First-principles data

In (001) surface [I4/mmm], 20.2-Å-thick slab
functional: r²SCAN+D3(BJ)
WF: 4.1 eV
lab value: In (tetragonal, I4/mmm): work function = 4.12 eV

epsilon-Ag3Sn (100) surface, 4.9-Å-thick slab
functional: r²SCAN+rVV10
WF: 4.5 eV

EuGe2-type CaSi2 (11-20) surface [P-3m1], 7.8-Å-thick slab
functional: PBEsol
WF: 3.9 eV

delafossite CuRhO2 [R-3m], (11-20) surface, 7.7 Å film
functional: PBEsol
WF: 4.6 eV

Na3As-type Rb3As [P63/mmc], (0001) surface, 10.9 Å film
functional: LDA
WF: 2.2 eV

SrCu2O3 [Cmmm], (100) surface, 9.8 Å film
functional: LDA
WF: 4.6 eV

Rb2PdAgF6 (100) surface [I4/mmm], 12.2-Å-thick slab
functional: PBEsol
WF: 5.4 eV

MoReS4 [Cm], two-dimensional structure, thickness of 3 layers
functional: PBE+D3(BJ)
WF: 4.4 eV

NbP (110) surface [I41md], 4.7-Å-thick slab
functional: PBEsol
WF: 4.8 eV

Fe2O3 [R-3c], (0001) surface, 8.8 Å film
functional: PBE
WF: 3.8 eV
lab value: Fe2O3 (α, R-3c): work function = 5.4 eV (single crystal, (0001) face, polished and annealed)

NiCu2Al (11-20) surface [R-3m], 5.2-Å-thick slab
functional: r2SCAN
WF: 4.3 eV

Si3CGe2 (11-20) surface [P3m1], 5.5-Å-thick slab
functional: LDA
WF: 4.9 eV

TiTaC2 (11-20) surface [R-3m], 4.6-Å-thick slab
functional: PBE
WF: 4.0 eV

TiIrO4 (100) surface [Cmmm], 6.4-Å-thick slab
functional: PBEsol
WF: 5.7 eV

Pd4Se (001) surface [P-421c], 5.6-Å-thick slab
functional: PBEsol
WF: 5.0 eV

HfTiN (100) surface [Pmn21], 7.9-Å-thick slab
functional: LDA
WF: 3.5 eV

ScNbSe6, two-dimensional structure
functional: MS2
remark: doubtful
WF: 5.6 eV

Sb2Te3, neutral Te on the Sb site (TeSb) in a sheet, 35-atom supercell
functional: HSE06
remark: doubtful
WF: 4.4 eV

VWSi4 [Cmmm], (010) surface, 7.8 Å film
functional: PBE+rVV10L
WF: 4.4 eV

HfTeS2 [P21/m], sheet, 2 layers
functional: PBE
WF: 4.7 eV

CuAl3 [Pm-3m], (111) surface, 9.0 Å film
functional: PBEsol
WF: 4.1 eV

alpha-Sr2CrO4 [I4/mmm], (001) surface, 12.5 Å film
functional: r2SCAN
WF: 3.0 eV

NiSe [P4/nmm], two-dimensional structure, thickness of 2 layers
functional: PBE+D3(BJ)
WF: 4.9 eV

NbO2 [P63/mmc], two-dimensional structure, thickness of 3 layers
functional: PBE
WF: 7.5 eV